Calculated properties

With r2SCAN, we obtain for orthorhombic NiSbF in Pmmn an interband ε2 (0.5 eV) of 34, an interband ε2 (0.75 eV) of 25, an interband ε2 (1 eV) of 18, an interband ε2 (1.25 eV) of 16, an interband ε2 (1.5 eV) of 16 and an interband ε2 (2 eV) of 14.
With r2SCAN, we obtain for NiRh2Zn3 in P-3m1 an interband ε2 (0.5 eV) of 29, an interband ε2 (0.75 eV) of 21, an interband ε2 (1 eV) of 19, an interband ε2 (1.25 eV) of 19, an interband ε2 (1.5 eV) of 20 and an interband ε2 (2 eV) of 20.